With revPBE, we obtain for CaRuO₃ (#140) a magnetic moment of 0.08 μB/atom.

Calculations on GaFe₃O₆ (#146) with PBEsol yield a magnetic moment of 0.50 μB/atom.

Calculations on Ba2Mn3As2O2 (I-4m2) with HSE06 yield a magnetic moment of 0.55 μB/atom.

With PBEsol, we obtain for PbTi₂ZrO₆ (#121) a magnetic moment of 0.11 μB/atom.

Calculations on VCo2NiSi2 (Pmc21) (+2.4% biaxial strain in the (001) plane) with LDA yield a magnetic moment of 0.33 μB/atom.

With r2SCAN, we obtain for titanite-type MnSi₂O₅ (ferromagnetic (001) sheets with alternating magnetization) a magnetic moment of 0.00 μB/atom.

Calculations on Sr₈VGe₂O₁₄ (#5) with PBE+U yield a magnetic moment of 0.04 μB/atom.

With PBE, we obtain for CrTiCN (#47) (shear strain of +1.5% between the [010] and [001] directions) a magnetic moment of 0.00 μB/atom.

With PBE+U, we obtain for Ni6GeO8 (P63mc) a magnetic moment of 0.00 μB/atom.

With PBE, we obtain for TiCoPtAl (#47) a magnetic moment of 0.22 μB/atom.

Calculations on TiFe₃O₆ (#146) ((0001) in-plane biaxial strain of +1%) with LDA yield a magnetic moment of 0.40 μB/atom.

With PBE, we obtain for Ni a magnetic moment of 0.64 μB/atom. Experimentally, Ni (Fm-3m) has a saturation moment per atom of 0.606 μB (at absolute zero).

With LDA, we obtain for NbTiO4 (I-4m2) (remark: doubtful: the smearing may have much effect on the result) a magnetic moment of 0.03 μB/atom.

With PBE, we obtain for Na7CrP4 (Pmn21) a magnetic moment of 0.08 μB/atom.

Calculations on CrMnSe2 (Imm2) (on the lattice of CrMnTe2) with PBE yield a magnetic moment of 2.12 μB/atom.

Calculations on Cs2MnFeF8 (P21/c) with r2SCAN yield a magnetic moment of 0.08 μB/atom.

With WC, we obtain for CuMnP (#129) a magnetic moment of 0.00 μB/atom.

With PBE, we obtain for Ba₂HfMnO₆ (#123) (constrained to the Ba₂TiMnO₆ lattice) a magnetic moment of 0.30 μB/atom.

With PBE, we obtain for Zr2Fe3Ga (P63/mmc) a magnetic moment of 0.60 μB/atom.

With PBEsol, we obtain for Ni2In-type MnCoSi (#194) (constrained to the MnCoGe lattice) a magnetic moment of 0.90 μB/atom.

Calculations on CdCr₂S₄ thiospinel ((001) in-plane biaxial strain of +2.25%) with r2SCAN yield a magnetic moment of 0.86 μB/atom. When CdCr2S4 (spinel, Fd-3m) is measured, the saturation moment per atom is 0.793 μB (single crystal, 4.2 K, vapor transport grown).

With LDA, we obtain for antiperovskite Co₃SnC ((001) in-plane biaxial strain of -2.4%) a magnetic moment of 0.13 μB/atom.

With PBE+U, we obtain for K4MgFe3F12 (Cmmm) a magnetic moment of 0.60 μB/atom.

With PBE, we obtain for NiPS₃ (#12) a magnetic moment of 0.00 μB/atom.

With LDA, we obtain for Li₄Ru₃NiO₈ (#166) a magnetic moment of 0.34 μB/atom.

With vdW-DF2, we obtain for CrNbS₂Se₂ (#10) (uniaxial [010] strain of -2.4%) a magnetic moment of 0.42 μB/atom.

Calculations on LuSc2CoSi3 (C2/m) with PBE yield a magnetic moment of 0.00 μB/atom.

Calculations on CaMnSnO₄ (#74) (uniaxial [100] strain of +2%) with LDA yield a magnetic moment of 0.69 μB/atom.

With PBEsol, we obtain for CoPdNi₂ (#12) (uniaxial [100] strain of -1%) a magnetic moment of 0.85 μB/atom.

With r2SCAN, we obtain for MgV₃Mn₄O₁₂ (#148) a magnetic moment of 1.05 μB/atom.

With PBEsol+U, we obtain for MnO₂ (#102) a magnetic moment of 0.00 μB/atom.

With r²SCAN+rVV10, we obtain for ordered FeSe₀.₅Te₀.₅ (#99) (-3.6% biaxial strain in (001), no Poisson relaxation) a magnetic moment of 1.17 μB/atom.